Computed values

- Ca2Zn3Ga5 in P-4m2, tetragonal: DFT (r2SCAN) interband ε2 (3 eV) 22, interband ε2 (5 eV) 6.1
- ScAuGa5 in P4/mmm, tetragonal: DFT (r2SCAN) interband ε2 (3 eV) 16, interband ε2 (5 eV) 6.9